Simulation summary

HSE06 ΔSCF on r2SCAN+rVV10 geometries gives a C atom (in C7H15N2, which has no bond to the surface; bonded to 3 H and C; one of 2 alike) of reacted N,N'-dimethyl-2,4-pentanediimine (enamine) (turned into C7H15N2 (with H from the slab, with no bond to the surface)) on α-cristobalite SiO2(101) with 4.9 single silanols per nm² (coverage 0.61 per nm²) (remark: not checked against measurements; other products may be lower) a core-level C 1s binding-energy shift (relative to C bonded to 3 H and C in gaseous Hnacnac, 1.50 Å from its heavy neighbour) of 0.50 eV.
r2SCAN ΔSCF on r2SCAN+rVV10 geometries predicts that a C atom (in C11H24N3Zr, which has no bond to the surface; bonded to 3 H and N; C-N 1.45 Å; one of 5 alike) of reacted ZrCp(NMe2)3 (turned into C11H24N3Zr (with H from the slab, with no bond to the surface)) on Ru(0001), with a full layer of H in fcc hollows (coverage 0.99 per nm²) (remark: not checked against measurements; other products may be lower; the hole is probably overscreened in this small cell; a charge-transfer final state, so the main line may lie higher) has a C 1s binding energy shift relative to C bonded to 3 H and N in gas-phase CpZr(NMe2)3, with the work function of the adsorbate-free surface added of 0.78 eV and a final-state (screening) part of the C 1s shift (relative to C bonded to 3 H and N in gaseous ZrCp(NMe2)3, after adding the adsorbate-free surface's work function) of -1.61 eV.
HSE06 ΔSCF on r2SCAN geometries predicts that a defect pair of a C interstitial defect and a H interstitial defect (C_i–H_i) in c-elemental silicon (charge -1, atom: C with 1 H at 1.10 Å and 3 Si at 1.88 to 1.89 Å, part of the defect) (remark: such values missed their lab check; one k-point can split like atoms by about 0.3 eV) has a ΔEB(C 1s) relative to C_Si (q = 0) of -1.58 eV.
PBEsol ΔSCF on r2SCAN+rVV10 geometries predicts that a C atom (bonded to O and 2 C; C-O 1.25 Å, C-C 1.39 to 1.54 Å) of intact adsorbed hexafluoroacetylacetone (enol) on amorphous Al2O3 with 7.2 OH groups/nm² (adsorbed at an areal density of 0.90/nm²) (remark: not checked against measurements; one small patch, and a learned potential made the glass; the surface is metastable, as it has a lower form; less sure, as electrons probably drifted into a level that the hole pulls down) has a C 1s core-level shift vs. gas-phase hexafluoroacetylacetone (reference C bonded to O and 2 C, 1.23, 1.43 and 1.54 Å from its non-H neighbours) of -1.53 eV.
HSE06 ΔSCF on r2SCAN+rVV10 geometries gives a C atom (bonded to H and 2 C; one of 5 alike) of intact adsorbed PhSH on hydroxylated m-HfO2(-111) slab with 2.3 singly coordinated and 2.3 bridge-bonded OH groups per nm² of surface (adsorbed at an areal density of 0.76/nm²) (remark: not checked against measurements) a core-level C 1s binding-energy shift (relative to C bonded to H and 2 C in gaseous PhSH, 1.39 and 1.39 Å from its heavy neighbours) of -0.61 eV.
r2SCAN ΔSCF on r2SCAN+rVV10 geometries predicts that a C atom (bonded to 2 C and O) of intact adsorbed hexafluoroacetylacetone (enol) on Mo(110) with one threefold-site O atom per two top-layer Mo atoms (2×1 periodicity) (adsorbed at an areal density of 0.89/nm²) (remark: not checked against measurements; at best metastable, as a reacted form is lower) has a core-level C 1s binding-energy shift (relative to C bonded to O and 2 C in gaseous Hhfac, 1.23, 1.43 and 1.54 Å from its heavy neighbours, after adding the adsorbate-free surface's work function) of -3.44 eV, an initial-state part of the C 1s shift (relative to C bonded to O and 2 C in gaseous Hhfac, 1.23, 1.43 and 1.54 Å from its heavy neighbours, after adding the adsorbate-free surface's work function) of -0.64 eV and a final-state (screening) part of the C 1s shift (relative to C bonded to O and 2 C in gaseous Hhfac, 1.23, 1.43 and 1.54 Å from its heavy neighbours, after adding the adsorbate-free surface's work function) of -2.80 eV.